Simulation summary

Task: estimate the HSE06-D3(BJ)//r2SCAN+rVV10 with a ωB97M-V cluster correction result for the etch step (*Si)2(*SiH)SiH + HCl(g) → (*Si)2SiHCl + *SiH2 (HCl breaking the Si-Si dimer bond; biaxially strained by +2%) on Si(100)-(2×1):H with one H per dimer atom (A_cell = 1.23 nm²) (remark: not checked against measurements).
Answer: pre-reaction adsorption energy (negative = favorable) -0.14 eV and reaction energy ΔEr (product relative to isolated reactants) -1.06 eV

Task: estimate the HSE06-D3(BJ)//r2SCAN+rVV10 result for the etch step (*O)2SiF2 + HF(g) → (*O)SiF3 + *OH (HF breaking the Si-O back bond, with a neighbouring group of the surface as the proton's relay; once the site has reacted with 1 HF) on amorphous SiO2 with an OH coverage of 4.1 nm⁻² (Si site, starting bonds (Å): F 1.57, F 1.58, O 1.59, O 1.61, cell 1.45 nm²) (remark: not checked against measurements; one patch of a glass that a learned potential made; one site of one small amorphous model; the surface is metastable, as it has a lower form).
Answer: pre-reaction adsorption energy, negative for a bound state -0.61 eV, ΔE from the separated reactants to the product -0.34 eV and ΔE (separated reactants → product, best site) -0.58 eV